Calculated properties

1. NbW2S6, Bi atom occupying a S lattice site (Bi_S) (next to 1 Nb and 2 W) in a sheet, 1 in 30: r2SCAN+D3(BJ) DOS near EF (about ±0.4 eV) 0.301 states/eV per atom
2. tetragonal WSi2 in I4/mmm, neutral W vacancy, 27-atom cell: GGA-PBE DOS near EF (about ±0.4 eV) 0.169 states/eV per atom